Simulation summary

freestanding ZrO2 membrane with (101) faces and 8 cation layers, derived from the polar oIII polymorph (Pca2_1), polar axis c, with 3 × (O replaced by NH) on each face per 37 Å² cell
functional: HSE06 on r2SCAN+rVV10 geometries
remark: not checked against measurements; the bare film is only metastable; it may have no barrier to the lower form; sensitive to the arrangement of H; only metastable
change in ionisation energy from the bare film (from the bulk band edge, mean of both faces): -0.94 eV

Cu (copper) (space group Fm-3m, no. 225), substitutional Ta-S pair (both on Cu sites), 108-site supercell, 5.06 Å apart, on lattice sites 5.05 Å apart, sharing 1 host neighbour
functional: r2SCAN
remark: this method missed its lab check on indium's pairs in Cu and Ag; the interaction reaches far, so further shells and periodic images may matter
binding energy (positive if they attract): 0.136 eV

HfZrO4 (hafnium zirconate) (space group Pc, no. 7), complex of Al incorporated on the Zr sublattice and F incorporated on the O sublattice (Al_{Zr}–F_{O}), polar orthorhombic phase, Hf and Zr in alternate (001) planes, charge -1, spin 1/2, on the O site with 1 Hf and 2 Zr at a mean 2.11 Å, about C1 symmetry, nucleus: F with 1 Al at 1.93 Å, 1 Hf at 2.42 Å and 1 Zr at 2.47 Å, part of the defect, 2.47 Å from the atom with the most spin
functional: r2SCAN on HSE06 geometries
remark: in a test radical the isotropic part was over 25% off the all-electron value
isotropic ¹⁹F hyperfine coupling a: 163 MHz
axial ¹⁹F hyperfine coupling b (A∥ = a + 2b): 24.5 MHz

HfO2(-111) in its monoclinic phase, terminated by 2.3 terminal and 2.3 bridging OH per square nanometre, with OH then replaced by Cl at a density of 3.1 per square nanometre, recoil ejection of HfCl2 from the surface, kick along the outward normal to the group HfCl2 as a whole with ligands that it shared with its neighbours, which has 5 Hf-O and 3 Cl-Hf bonds to the surface and whose Hf lies 1.83 Å below the highest atom, 1.31 nm² cell at 0 K, one trajectory after a recoil of 18.42 eV, the departing fragment being the kicked atoms with any ligands that hung on them, less any that have broken away
functional: r2SCAN molecular dynamics
magnetic moment within the departing fragment's atomic spheres (at 14.8 fs): 0.00 μB
magnetic moment within the departing fragment's atomic spheres (at 29.8 fs): 0.00 μB
magnetic moment within the departing fragment's atomic spheres (at 46.3 fs): 0.00 μB
magnetic moment within the departing fragment's atomic spheres (at 65.8 fs): 0.00 μB
magnetic moment within the departing fragment's atomic spheres (at 88.3 fs): 0.00 μB
magnetic moment within the departing fragment's atomic spheres (at 116.8 fs): 0.00 μB